DFT results

[r2SCAN+D3(BJ)] Al2 As5 Ga6 N3 in P1, triclinic, oxygen incorporated on the nitrogen sublattice (ON) (site 2 of 3), 1 out of 6 (remark: doubtful): net spin moment of the cell = 0.000 μB, largest spin moment on one atom = 0.000 μB
[MS0] Bi1 F6 Ni1 in R-3, rhombohedral, manganese incorporated on the nickel sublattice (MnNi), 1 out of 4 (remark: doubtful): net spin moment of the cell = 7 μB
[r2SCAN] Fe3 Nb3 O11 S1 in P1, triclinic, dopants on nearby sites (remark: not the ground state): net spin moment of the cell = 28 μB, largest spin moment on one atom = 4.043 μB
[LDA] ordered Ga0.375Al0.625As in Cm, monoclinic, neutral vacancy on the arsenic sublattice (VAs) (site 6 of 6), supercell size: 32 atoms (remark: doubtful: the moment doesn't fit the electron count, so bands are partly filled on this k-mesh): net spin moment of the cell = 0.524 μB, largest spin moment on one atom = 0.040 μB
[r2SCAN] yttrium bromide, neutral vacancy on the yttrium sublattice (VY) in a sheet, supercell size: 32 atoms: net spin moment of the cell = 3 μB, largest spin moment on one atom = 0.428 μB
[TM] L21 FeCo2Ga, gold incorporated on the iron sublattice (AuFe), 1 out of 8 (remark: doubtful): net spin moment of the cell = 38.24 μB
[PBEsol] stannite Cu2HgGeS4, palladium incorporated on the copper sublattice (PdCu), 1 out of 8 (remark: doubtful): net spin moment of the cell = 0.263 μB, largest spin moment on one atom = 0.092 μB
[GAM] CuBS2 in I-42d, Mo substituting for Cu, 1 in 10: net spin moment of the cell = 0.999 μB, largest spin moment on one atom = 0.581 μB
[r2SCAN+rVV10] BaTiNiP2 in I-4m2, Al substituting for Ni, 1 in 5 (remark: doubtful: the moment doesn't fit the electron count, so bands are partly filled on this k-mesh): net spin moment of the cell = 1.165 μB, largest spin moment on one atom = 0.166 μB
[r2SCAN] akimotoite (magnesium metasilicate) in R-3, rhombohedral, tantalum incorporated on the magnesium sublattice (TaMg), 1 out of 8: net spin moment of the cell = 3 μB
[r2SCAN] Ga1 O4 Sc1 Zn1 in Imma, orthorhombic, cadmium incorporated on the gallium sublattice (CdGa), 1 out of 4: net spin moment of the cell = 1 μB, largest spin moment on one atom = 0.165 μB
[PBEsol] NiWO4 in P2/c, H substituting for O (next to 1 Ni and 2 W), 12.5% H (remark: not the ground state): net spin moment of the cell = 3 μB, largest spin moment on one atom = 1.356 μB
[OFR2] Nb1 Ni1 Si2 in P4/nmm, tetragonal, neutral vacancy on the silicon sublattice (VSi) (8-fold site), supercell size: 32 atoms (remark: doubtful): net spin moment of the cell = 3.362 μB
[rVV10+U] Ni1 O6 Sr4 in R-3c, rhombohedral, neutral vacancy on the strontium sublattice (VSr) (6-fold site), supercell size: 44 atoms: net spin moment of the cell = 2 μB, largest spin moment on one atom = 0.336 μB
[optB88-vdW] Co1 K2 N6 Na1 O12 in Fm-3, cubic, neutral hydrogen at an interstitial site (H_{i}), supercell size: 44 atoms: net spin moment of the cell = 1 μB, largest spin moment on one atom = 0.299 μB
[LDA] γ-magnesium orthogermanate, platinum incorporated on the germanium sublattice (PtGe), 1 out of 8: net spin moment of the cell = 1.999 μB, largest spin moment on one atom = 1.011 μB